formula & space group & system & theory & remark & result \\
\hline
aqueous conversion of [Fe(C2H6NO)(H2O)4]²⁺ (octahedral, sextet, ligand bound by 1 alcohol O and 1 amine N) to [Fe(C2H7NO)(OH)(H2O)4]²⁺ (octahedral, sextet, ligand bound by 1 alcohol O, protonated at amine N) & - & balanced by liquid water; ligand, in any protonation state: ethanolamine & ωB97M-V/SMD//B3LYP-D4 with no outer waters & not checked against measurements & ΔG°(25 °C) -0.6 kJ mol⁻¹ \\
CH$_2$CH* → CH$_2$C* + H* on Ru(10-15) & - & - & rev-vdW-DF2 & this method missed its lab check & barrier height from the adsorbed reactant to the transition state 0.31 eV \\
methylated amorphous SiO$_2$ as a model for SiOCH, with 2.8 Si–CH$_3$ nm⁻² and 1.4 OH nm⁻² & - & reaction O-H* + PCl3 → O-PCl2* + HCl, at a gas pressure of 10 Pa, in a 1.45 nm² simulation cell & transition-state theory on r2SCAN+rVV10 & this method missed its lab check on sticking probabilities; one patch of a glass that a learned potential made; the slab may have a lower form & activation energy of the reaction from the adsorbed state, from the local Arrhenius slope at 250 °C 1.39 eV; log10 of the frequency factor for reaction of the adsorbed molecule in s⁻¹ at 250 °C 11.6; log10 of the forward rate constant from the adsorbed state (s⁻¹) at 250 °C -1.8; log10(k_−1/s⁻¹) for the reverse step at 250 °C -3.5; log10 of the probability of reaction per gas-surface collision at 250 °C -14.1 \\
bare molybdenum(110) & - & MoCl5 adsorbed on a full inhibitor layer of isopropanol (bound by iPrOH → C3H7O* + ½ H2; 3.9 per nm²), less one molecule per cell,, 1.54 nm² periodic slab model & optB88-vdW//r2SCAN+rVV10 & not checked against measurements; the inhibitors move aside, over an unknown barrier & adsorption energy for molecular (undissociated) adsorption, negative if favourable -4.92 eV \\
aqueous cleavage of the Sn-O bond of Sn(OH)3-OIn(OH)2(H2O) (a cluster model of an oxide of In, Ga, Zn or Sn, such as IGZO or ITO) by H3PO4 & - & microsolvated by 3 extra waters, 1 mol/L etchant, metal binds the entering ligand first & r2SCAN-D4/SMD//B3LYP-D4 & this method missed its lab check; includes the metal's uptake of water; the metal may hold too few waters; forms with a further bridge, which can be much lower, were left out & product-complex free energy at 25 °C, referenced to the free reactants -108.2 kJ mol⁻¹ \\
β-silicon nitride & P6$_3$/m, #176 & vacancy-silicon pair (V$_{\mathrm{N}}$–Si$_{\mathrm{N}}$), charge -3, spin 1/2, on the N site with 3 Si at a mean 1.74 Å and the N site with 3 Si at a mean 1.74 Å, about C1 symmetry, nucleus: Si with 2 N at 1.79 to 1.83 Å and 2 Si at 2.18 to 2.34 Å, 2.34 Å from the atom with the most spin & PBEsol on HSE06 geometries & - & spin density integrated over the atom's Voronoi cell 0.165 electrons \\
amorphous InGaZnO4 of low density (5.53 g/cm³) & - & In atom (bonded to 5 O at 2.01 to 2.20 Å), defect-free, quenched sample 4 & r2SCAN with semicore states & such values missed their lab check, which had only other elements; a learned potential made the glass & ¹¹⁵In C_Q -135 MHz \\
non-crystalline In-Zn oxide of metal composition In:Zn = 5:1 & - & In atom (neighbours O at 2.09, 2.13, 2.18, 2.18 and 2.18 Å; H at 1.87 Å; nearest metal In at 3.13 Å; 1.87 Å from the defect) at an O vacancy holding one H (charge -1; as H on metal; the missing O was bonded to 3 In; nearest metals In at 1.9 Å, In at 2.0 Å, In at 2.4 Å, In at 2.7 Å and Zn at 4.0 Å) & HSE06 on r2SCAN geometries & such values missed their lab check, which had only other elements; a learned potential made the glass; the structure isn't a minimum in HSE06; it may ionize in a larger cell; metals trap two of the electrons, and in HSE06 such forms are almost never as stable as charge +1 & ¹¹⁵In C_Q 160 MHz; η (EFG) 0.80 \\
electron-attachment-induced fragmentation of gaseous In(OAc) into OAc⁻ and a neutral indium atom & - & - & B2GP-PLYP-D3(BJ)//ωB97X-D3(BJ) & not checked against measurements & thermochemical threshold at 0 K 1.23 eV \\
protolytic elimination of HF from TiF$_4$ + N$_2$H$_4$ to form Ti(NH$_2$NH)F$_3$ in the gas phase & - & - & transition-state theory with Eckart tunneling on ωB97M-V//ωB97X-D3(BJ) & this method missed its lab check on rates & log10 P$_{rxn}$ (per collision, T = 100 °C, high-pressure limit) -9.8; log10 P$_{rxn}$ (per collision, T = 200 °C, high-pressure limit) -8.7; log10 P$_{rxn}$ (per collision, T = 300 °C, high-pressure limit) -8.0; log10 P$_{rxn}$ (per collision, T = 400 °C, high-pressure limit) -7.4 \\
gas-phase electron-impact dissociative ionization WF(NH$_2$) + e⁻ → NH$_2$⁺ + WF + 2e⁻ & - & - & r2SCAN-D4//ωB97X-D3(BJ) & not checked against measurements; a ground state's spin is unsure & thermochemical threshold at 0 K 15.09 eV \\
3C-silicon carbide & F-43m, #216 & carbon-site strontium (Sr$_{\mathrm{C}}$), q = +4, n$_{def}$ = 1 × 10²⁰ cm⁻³, no scattering by free carriers & r2SCAN + T-matrix and Boltzmann transport & this method missed its lab check on dopants that give free carriers; the defect's scattering is probably a little low; rough, as an atom is too loosely held to be harmonic & defect contribution to the mean phonon scattering rate at 2 THz 3.1 ns⁻¹; defect contribution to the mean phonon scattering rate at 3 THz 4.8 ns⁻¹; defect contribution to the mean phonon scattering rate at 4 THz 12 ns⁻¹; defect contribution to the mean phonon scattering rate at 6 THz 50 ns⁻¹; defect contribution to the mean phonon scattering rate at 8 THz 190 ns⁻¹; defect contribution to the mean phonon scattering rate at 12 THz 200 ns⁻¹ \\
Cu (copper) & Fm-3m, #225 & glide on (111) with slip vector 1/6[11-2], 3% compressive strain normal to the plane, including the work done against the constant normal stress & r2SCAN meta-GGA & - & magnitude of the slip vector 1.460 Å \\
reaction in which OH⁻ cleaves the Zr–N bond of ZrF$_3$-NHZr(OH)$_3$, a model fragment of an oxidised zirconium nitride surface, in an aqueous medium & - & 3 additional explicit water molecules, 1 M etchant, hydrolysis & r2SCAN-D4/SMD//B3LYP-D4 & this method missed its lab check; the change with temperature is unreliable; the metal has fewer neighbors than in many solids, so may react far more easily than its film; the metal may hold too few waters; ωB97M-V's barriers on metals are below measured ones; forms with a further bridge, which can be much lower, were left out & log10 of the per-bond transition state theory rate in s⁻¹ at 80 °C in 1 M etchant 6.9 \\
amorphous HfO$_2$ film surface with an areal OH density of 6.7/nm² & - & reaction O-H* + Hf(OtBu)4 → O-Hf(OtBu)3* + tBuOH (Hf(OtBu)4 = tetrakis(tert-butoxo)hafnium) at a full inhibitor layer of butanethiol (bound by BuSH + OH* → C4H9S* + H2O; 3.3 per nm²), at a gas pressure of 10 Pa, in a 1.19 nm² simulation cell & transition-state theory on ωB97M-V//r2SCAN+rVV10 & not checked against measurements; a surface atom is drawn up, over an unknown barrier; an unconfirmed saddle; crowded by its periodic images; one patch of a glass that a learned potential made; with estimated vibrations & activation energy of the reaction from the adsorbed state, from the local Arrhenius slope at 250 °C 1.42 eV; log10 of the forward rate constant from the adsorbed state (s⁻¹) at 250 °C -4.1 \\
gaseous AsMe2(NHMe) & - & name: dimethyl(methylamino)arsine & ωB97M-V//ωB97X-D3(BJ) & - & positive-ion energy change on relaxing from the neutral's geometry -1.01 eV \\
polar Pca2₁ phase of Hf$_{0.5}$Zr$_{0.5}$O$_2$ with 12.5 cat.% La and F on 6.25% of anion sites & - & σ = 0, Hf$_{14}$Zr$_{14}$La$_4$O$_{60}$F$_4$ SQS (one configuration), homogeneous P reversal through Pbcm, O anions traversing the metal planes & r2SCAN+rVV10 & this method missed its lab check; real films switch at far lower fields & intrinsic coercive field from max. dE/dP along the path, forward switching 15.5 MV/cm; intrinsic coercive field from max. dE/dP along the path, backward switching 14.2 MV/cm \\
β-gallium oxide & - & gallium-site manganese (Mn$_{\mathrm{Ga}}$), ground-state structure at each charge state q & HSE06 hybrid DFT & the supercell may bias an open shell's anisotropy; not checked against measurements & ε(+1/0) − E$_{VBM}$ at ΔV/V = -1.5% (hydrostatic) 2.179 eV; ε(+1/0) − E$_{VBM}$ at ΔV/V = +1.5% (hydrostatic) 2.038 eV; (+1/0) charge transition level above the VBM at -2% biaxial strain in the (001) plane 2.263 eV; (+1/0) charge transition level above the VBM at +2% biaxial strain in the (001) plane 1.861 eV; defect level E(+1/0) − E$_v$, uniaxially stressed along [100] to -1% strain 2.109 eV; defect level E(+1/0) − E$_v$, uniaxially stressed along [100] to +1% strain 2.101 eV \\
Si$_4$O$_5$N$_2$ on Si(001) & - & Si dangling bond (backed by three Si, a model of the Pb1 centre) near the interface, 1.0 Å into the Si from interface 2, total charge +1, reaction: Si-H + H on an anion → bare Si + H2 & r2SCAN meta-GGA & one path at one site in one model; the H2 is bound to the site; only H's modes are counted; the same calculation in HSE06 missed its lab check & ZPE correction to the forward barrier (H) -0.105 eV; ZPE(TS) − ZPE(initial state), D isotope -0.074 eV; zero-point energy correction to the reverse barrier for hydrogen -0.013 eV; zero-point energy correction to the reverse barrier for deuterium -0.009 eV; zero-point energy of the products minus that of the reactants, with hydrogen -0.092 eV; zero-point energy correction to the reaction energy, with deuterium -0.065 eV \\
zinc-blende Si$_{0.5}$Ge$_{0.5}$ & - & silicon vacancy (V$_{\mathrm{Si}}$), an ordered alloy, charge -2, spin 1, about C3v symmetry, nucleus: Ge with 3 Si at 2.41 to 2.44 Å, with the most spin, mean of 3 alike & DD-PBE0 on HSE06 geometries & the ground state is unsure; the isotropic part lacks core polarization & isotropic hyperfine coupling A$_{iso}$ of the ⁷³Ge nucleus -96.8 MHz; anisotropic ⁷³Ge hyperfine coupling constant b (A∥ = a + 2b) -5.50 MHz \\
the gas-phase oxidative addition Rh(acac)(CO) + CH3CH2I → Rh(C2H5)(acac)I(CO) & - & acac: acetylacetonate & PW6B95-D3(BJ)//ωB97X-D3(BJ) & the same calculation in ωB97M-V missed its lab check on transition metals' reaction enthalpies & enthalpy change from reactants to products at 298 K -159.7 kJ mol⁻¹ \\
a (110) superlattice of perovskite SrTiO3 and CaTiO3 & - & 1 and 1 cation planes in turn, stress-free, space group P42mc, pseudocubic axes a ≤ b, single domain at 0 K and fixed strain & DFT-LDA & the same calculation in r2SCAN+rVV10 missed its lab check; the cell is polar, so this may be a frozen ferroelectric's response; omits the quantum motion that keeps real SrTiO3 non-polar & average static dielectric constant 97.6; total (electronic + ionic) out-of-plane dielectric constant 123; static dielectric constant ε$_0$ in the a direction 123; b-axis static k value 123; zero-frequency relative permittivity for E ∥ c 45.8 \\
aqueous cleavage of the Si-O bond of Si(CH3)2-O in the ring Si(CH3)2O(SiH2O)2 (a cluster model of a low-k organosilicate) by water & - & direct pathway with no adduct intermediate, in pure water, 3 extra water molecules treated explicitly & LC-ωPBE-D3(BJ)/SMD//B3LYP-D4 & this method missed its lab check & ΔG of the reactant complex vs. separated reactants (25 °C) 26.0 kJ mol⁻¹; ΔG‡ relative to separated reactants (Si-O forming, Si-O breaking, 4 H transfers, 25 °C) 133.0 kJ mol⁻¹; product-complex free energy at 25 °C, referenced to the free reactants 11.1 kJ mol⁻¹ \\
aqueous conversion of [Hf(OH)3(H2O)4]⁺ (pentagonal bipyramidal, singlet) to [Hf(OH)3(H2O)3]⁺ (octahedral, singlet) & - & balancing H2O in the liquid state & ωB97M-V/SMD//B3LYP-D4 with no outer waters & not checked against measurements & ΔG°(25 °C) -18.3 kJ mol⁻¹ \\
gas-phase reaction ZnMe(OMe) → ZnMe + OMe & - & - & a collision-limit estimate on CCSD(T)//PBE0-D3(BJ) & not checked against measurements & log10 k$_∞$ (s⁻¹), upper bound, 200 °C -24.3; log10 k$_∞$ (s⁻¹), upper bound, 300 °C -16.9; log10 k$_∞$ (s⁻¹), upper bound, 400 °C -11.8 \\
unimolecular decomposition of the free SbH$_2$(SH) cation to H + SbH(SH)⁺ & - & - & ωB97M-V//ωB97X-D3(BJ) & not checked against measurements & 0 K dissociation energy 1.49 eV \\
gas-phase dissociative ionization e⁻ + Rh(MeCp)(C2H4) → Rh(MeCp)⁺ + C2H4 + 2 e⁻ & - & - & ωB97M-V//ωB97X-D3(BJ) & not checked against measurements & thermochemical threshold at 0 K 8.07 eV \\
amorphous Al$_2$O$_3$ film surface with an areal OH density of 7.2/nm² & - & reaction O-[C4H12NSi]* + MoF6 → O-MoF5* + [C4H12NSi]F at a full inhibitor layer of bis(dimethylamino)dimethylsilane (bound by SiMe2(NMe2)2 + H* → SiC4H12N* + C2H7N; 1.8 per nm²), less one molecule per cell,, at a gas pressure of 10 Pa, in a 1.11 nm² simulation cell & transition-state theory on optB88-vdW//r2SCAN+rVV10 & not checked against measurements; from a constrained structure, not a true saddle; one patch of a glass that a learned potential made; the slab has a lower form; with estimated vibrations & log10 of the forward rate constant from the adsorbed state (s⁻¹) at 400 °C 5.4 \\
rutile GeO2 & P42/mnm & As on Ge's site next to a vacancy of Ge, in its lowest form at each charge & DD-r2SCAN & the supercell may bias an open shell's anisotropy; not checked against measurements & gradient of formation energy against tensile biaxial strain, (001) plane, charge -2, p-type limit (E$_F$ at VBM) -169 meV/%; lowest slope of formation energy vs. tensile strain among defect orientations, uniaxial stress along [100], charge -2, Fermi level at the valence band maximum -56 meV/%; maximum strain derivative of the defect formation energy over orientations, uniaxial tension along [100], charge state -2, Fermi level at the VBM -32 meV/% \\
the reaction SiHCl2* → SiCl2* + H* on Si-terminated ZrSi2(021) (axes c < a < b) & - & - & rev-vdW-DF2 & not checked against measurements & reaction energy at infinite separation of the adsorbed species -0.36 eV \\
silicon oxidation by aqueous H$_2$O$_2$ in the cluster approximation (Si-Si bond of SiH$_2$(OH)-SiH$_2$SiH$_3$) & - & 1 M etchant, +3 explicit H2O, multi-step oxidation & PBE0-D3(BJ)/SMD//B3LYP-D4 & this method missed its lab check & ΔG of the reactant complex vs. separated reactants (25 °C) 19.5 kJ mol⁻¹; ΔG$_{TS1}$ referenced to the separate reactants (Si–O bond making and H transfer, T = 25 °C) 71.2 kJ mol⁻¹; G$_{rel}$ of the intermediate (adduct, 25 °C, separated reactants as reference) 69.4 kJ mol⁻¹; Gibbs free energy of TS2 (Si–O formation, Si–Si and O–O cleavage, H transfer) relative to the separated reactants at 25 °C 91.5 kJ mol⁻¹; product-complex free energy at 25 °C, referenced to the free reactants -481.4 kJ mol⁻¹ \\
TaN & P-6m2 & Cu migration by the vacancy mechanism, on N's site, paired with a vacancy of N & optB86b-vdW on r2SCAN geometries & not checked against measurements; activation energies built on it missed their lab check & barrier to migration parallel to the (001) plane 3.03 eV; upper-bound activation energy for migration in three dimensions 5.57 eV; highest saddle-point energy for solute jumps, relative to the most stable solute–vacancy pair 0.71 eV \\